Simulation summary

AgBi3O6 in P2/m by DFT-r2SCAN (remark: without LO-TO splitting) → highest-frequency Γ mode without LO–TO splitting 576 cm-1
Ta2Sn in I4/mmm, tetragonal by DFT-r2SCAN (remark: without LO-TO splitting) → highest-frequency Γ mode without LO–TO splitting 197 cm-1
LaO2 in C2/m by DFT (LDA) (remark: without LO-TO splitting) → highest-frequency Γ mode without LO–TO splitting 869 cm-1
Ag2CdSnSTe3 in Cm, monoclinic by PET-OMat-S (machine-learned potential) (remark: without LO-TO splitting) → highest-frequency Γ mode without LO–TO splitting 272 cm-1
Fe3Ga in Immm, orthorhombic, -1% [010] uniaxial strain by DFT-HSE06 (remark: without LO-TO splitting) → highest-frequency Γ mode without LO–TO splitting 269 cm-1
CaMgZn2Al in I-4m2, tetragonal, under biaxial strain of +1.5% in the (001) plane by DFT-r2SCAN (remark: without LO-TO splitting) → highest-frequency Γ mode without LO–TO splitting 262 cm-1
YAuZnIn in F-43m by DFT-PBEsol (remark: without LO-TO splitting) → highest-frequency Γ mode without LO–TO splitting 163 cm-1
In5PAs2Sb2 in Imm2, +2.4% shear strain between [100] and [001] by PET-MAD-S 1.6 (machine-learned potential) (remark: without LO-TO splitting) → highest-frequency Γ mode without LO–TO splitting 304 cm-1
Ga3Al2N2As3 in R3m, rhombohedral by DFT-PBEsol (remark: without LO-TO splitting) → highest-frequency Γ mode without LO–TO splitting 673 cm-1
CaCu3 in R-3m, rhombohedral by PET-OMat-S (machine-learned potential) (remark: without LO-TO splitting) → highest-frequency Γ mode without LO–TO splitting 233 cm-1
Sc4Ti2MgZnN2 in I4/mmm, tetragonal by MACE-MPA-0 (machine-learned potential) (remark: without LO-TO splitting) → highest-frequency Γ mode without LO–TO splitting 456 cm-1
Na3In3SeS5 in P31m, at 0.5 GPa by DFT-PBEsol (remark: without LO-TO splitting) → highest-frequency Γ mode without LO–TO splitting 277 cm-1
Zr2SSeTe2 in P3m1, trigonal, at 1 gigapascals by HSE06+D3(BJ) (remark: without LO-TO splitting) → highest-frequency Γ mode without LO–TO splitting 310 cm-1
BaMn2Sb2 in I4/mmm, +3% uniaxial strain along [100] by MACE-MPA-0 (machine-learned potential) (remark: not the ground state; without LO-TO splitting) → highest-frequency Γ mode without LO–TO splitting 168 cm-1
Sr3CaCl8 in I4/mmm, tetragonal by DFT-PBEsol (remark: without LO-TO splitting) → highest-frequency Γ mode without LO–TO splitting 213 cm-1
beta-TiCu3, -0.5% [100] uniaxial strain by DFT-PBEsol (remark: without LO-TO splitting) → highest-frequency Γ mode without LO–TO splitting 278 cm-1